At the LDA level, the (010) surface of Ru3NiAl6 (Amm2) (4.3 Å film) (remark: doubtful: it includes the strain energy of another functional's geometry) shows a surface energy σ of 2.31 J/m².
At the HSE06 level, TiAu4 (I4/m) (remark: doubtful: the average over energy may be far from the value at the Fermi level itself, and can even change the other way) shows an electronic DOS in a window of about ±0.4 eV centered on the Fermi energy of 0.487 states/eV per atom.
At the r2SCAN level, a neutral Sn vacancy (V<sub>Sn</sub>) in SnGe<sub>5</sub> (P-3m1) (supercell size: 36 atoms, chemical potential limit: Ge-rich) shows a formation energy E<sub>f</sub> of 0.29 eV.
At the PET-OMat-S (machine-learned potential) level, Ti<sub>4</sub>NbW<sub>3</sub>Cu<sub>4</sub> (I4mm) shows a heat of formation of -0.11 eV atom⁻¹.
At the PBEsol level, H incorporated on the O sublattice (H<sub>O</sub>) (site 2 of 3) in Ag<sub>6</sub>Mo<sub>2</sub>O<sub>7</sub>F<sub>3</sub>Cl (P3m1) (1 of 14 replaced) shows a substitutional energy of 3.06 eV.
According to HSE06, a (100) thin film of Co<sub>3</sub>Pt<sub>4</sub>Ni<sub>2</sub> (film thickness ~8 Å, plane indexed on the ordered lattice, Cu replacing the outermost Pt atoms) has a work function of 4.19 eV.
According to PBEsol, YTi<sub>2</sub>Co<sub>3</sub> (P4/mmm) has a bulk modulus B of 153 GPa.
At the BEEF-vdW level, YRu<sub>4</sub>Sn<sub>6</sub> (I-42m) shows an electronic DOS in a window of about ±0.4 eV centered on the Fermi energy of 0.576 states/eV per atom.